Calculated properties

1. aqueous cleavage of the Ga-O bond of Ga(OH)2(H2O)-OSn(OH)3 (a cluster model of an oxide of In, Ga, Zn or Sn, such as IGZO or ITO) by water, neat H₂O, hydrolytic route, 3 added explicit H₂O: ωB97M-V/SMD//B3LYP-D4 (remark: this method missed its lab check; includes the metal's uptake of water; the metal may hold too few waters; forms with a further bridge, which can be much lower, were left out) Gibbs free energy of the reactant complex relative to the separated reactants at 25 °C -44.2 kJ/mol, transition-state Gibbs energy with respect to the separated reactants (Ga–O scission, 25 °C) -15.5 kJ/mol, G(product complex) − G(separated reactants) at 25 °C -36.7 kJ/mol
2. β-Ga2O3, Te-on-O substitution (Te_{O}), lowest-energy configuration for each charge state: DFT (r2SCAN) (remark: not checked against measurements) defect relaxation volume for q = 0 23.9 Å3, strain derivative of the formation energy in charge state 0 under tensile biaxial strain in the (001) plane -271 meV/%, slope of defect formation energy vs. axial tensile strain, uniaxial stress in the [100] direction, q = 0 -55 meV/%